DFT results

[r2SCAN meta-GGA] Zn3CdTe2Se2 [Fmm2]: polycrystalline longitudinal sound velocity = 3.897 km s⁻¹, transverse sound velocity vt of the polycrystalline aggregate = 2.042 km s⁻¹, θD from the mean sound velocity = 226.5 K
[DFT-LDA] Sn3PbSe4 [Pm-3m]: polycrystalline longitudinal sound velocity = 3.874 km s⁻¹, transverse sound velocity vt of the polycrystalline aggregate = 2.152 km s⁻¹, θD from the mean sound velocity = 241.2 K
[PET-OMat-S (machine-learned potential)] In2Ga3AlP6 [Pm]: polycrystalline longitudinal sound velocity = 5.564 km s⁻¹, transverse sound velocity vt of the polycrystalline aggregate = 3.177 km s⁻¹, θD from the mean sound velocity = 371.7 K
[DFT (PBEsol)] CaMg3Se4 [Pm-3m]: polycrystalline longitudinal sound velocity = 5.274 km s⁻¹, transverse sound velocity vt of the polycrystalline aggregate = 3.124 km s⁻¹, θD from the mean sound velocity = 369.5 K